Computed values

r2SCAN+rVV10 with HSE06 band edges gives Pnma Sn2S3(001) on R3m InGaZnO4(11-20) a hole barrier from Sn2S3 into InGaZnO4 of 1.85 eV and an electron barrier from InGaZnO4 into Sn2S3 of 0.0889 eV.

r2SCAN+rVV10 predicts that PrOI(001) on a MgO(100) substrate has an interfacial work of separation of 0.275 J/m^2, a minimum distance across the interface d_min of 3.33 angstrom and an interface dipole potential of -0.0650 eV.

r2SCAN+rVV10 predicts that ThNi2(0001) on a SrMg2N2(0001) substrate has a minimum distance across the interface d_min of 1.92 angstrom and an interface dipole potential of 2.56 eV.

r2SCAN+rVV10 gives Cu(111) on an InF3(0001) substrate a minimum distance across the interface d_min of 2.05 angstrom and an interface dipole potential of -1.06 eV.

r2SCAN+rVV10 gives BaO2H2(011) on a CuRhO2(10-14) substrate a minimum distance across the interface d_min of 1.82 angstrom.

r2SCAN+rVV10 with HSE06 band edges gives PbSe(100) with a PtSb(10-11) overlayer (remark: this method failed a lab check: a barrier's change between two metals on one substrate) a p-type SBH of 0.217 eV.

r2SCAN+rVV10 gives BiPO4(10-10) on a ThNiSn(110) substrate a minimum distance across the interface d_min of 2.30 angstrom.

r²SCAN predicts that the Si(100)–HfSi interface, with Al segregated at the interface has an interfacial energy per unit area (γ_int) of 1.75 J/m^2.

r2SCAN+rVV10 predicts that PbSe(100) on a Li3TaO4(001) substrate has an interfacial work of separation of 0.608 J/m^2, a minimum distance across the interface d_min of 2.85 angstrom and an interface dipole potential of -0.223 eV.

r2SCAN+rVV10 predicts that Ba(110) bonded to rock salt-type TiN(001) has an interfacial work of separation of 0.940 J/m^2, an adhesion energy W_ad (capped at twice the metal's surface energy) of 0.798 J/m^2, a contact angle θ of 0 degrees and an interface spacing of 2.74 angstrom.

r2SCAN+rVV10 predicts that Ba2ZnSb2(110) on a rhombohedral InSe(0001) substrate has an interfacial work of separation of 0.341 J/m^2, a minimum distance across the interface d_min of 3.30 angstrom and an interface dipole potential of -1.56 eV.

r2SCAN+rVV10 predicts that Tl(0001) on a monoclinic ZrO2(110) substrate, lattice match 2 has a minimum distance across the interface d_min of 2.52 angstrom and an interface dipole potential of 0.288 eV.

r2SCAN+rVV10 predicts that TiSi2(111) (Fddd) on an AlN(10-10) substrate (remark: this method failed a lab check: work of separation) has an interfacial work of separation of 1.81 J/m^2.

r2SCAN+rVV10 gives Ag2BaS2(0001) on a SrSe(100) substrate an interfacial work of separation of 0.702 J/m^2, a minimum distance across the interface d_min of 2.69 angstrom and an interface dipole potential of 0.756 eV.

r2SCAN+rVV10 predicts that C2/m Y2Si2O7(110) on Fd-3m Ge(100), fit 2 has an interfacial work of separation of 0.792 J/m^2, a minimum distance across the interface d_min of 2.00 angstrom and an interface dipole potential of -0.957 eV.

r2SCAN+rVV10 predicts that Zr3GeO8(103) on a RuAl2(111) substrate has an interfacial work of separation of 2.68 J/m^2, a minimum distance across the interface d_min of 1.78 angstrom and an interface dipole potential of 0.110 eV.